DFT results

a near-interface C dangling bond with three Si back-bonds at SiO<sub>2</sub> on both polar faces of 4H-SiC, in model 2 (0.8 Å into the 4H-SiC from interface 2, the C face, (000-1), of 4H-SiC against SiO2, total charge 0, reaction: C• + H2 → C-H + H) was studied in LC-ωPBE + transition-state theory with a kT/h prefactor (remark: one path at one site in one model; the same calculation in HSE06 missed its lab check), where its zero-point-corrected log10 of the reverse reaction rate in s⁻¹ at 125 °C equals 8.8 and its zero-point-corrected log10 of the reverse reaction rate in s⁻¹ at 400 °C equals 10.7.

Within HISS + transition-state theory with a kT/h prefactor, a Si dangling bond (backed by three Si, a centre of the Pb family) near the interface of model 2 of the SiO<sub>2</sub>/Si(001) interface (1.1 Å into the Si from interface 1, total charge +1, reaction: Si-H → bare Si + H in a nearby bond) (remark: one path at one site in one model; the same calculation in HSE06 missed its lab check) is found to have a zero-point-corrected log10 of the reverse reaction rate in s⁻¹ at 125 °C of 2.8 and a zero-point-corrected log10 of the reverse reaction rate in s⁻¹ at 400 °C of 7.2.